r2SCAN+rVV10 predicts that I4/mcm Ir3Si(001) on P63mc CdSe(11-20) has a closest atomic contact across the interface of 2.51 Å and a dipole potential step across the interface of 1.05 eV.

r2SCAN+rVV10 gives fcc Au(100) on top of cubic Ge(100) a closest atomic contact across the interface of 2.52 Å and a dipole potential step across the interface of 0.53 eV.

r2SCAN+rVV10 predicts that P6/mmm ZrB2(10-11) on R-3m AgInO2(01-12) has a closest atomic contact across the interface of 1.43 Å and a dipole potential step across the interface of -0.66 eV.

r2SCAN+rVV10 predicts that fcc Ni(110) on top of cubic Sc$_4$C$_3$(110) has a closest atomic contact across the interface of 1.88 Å.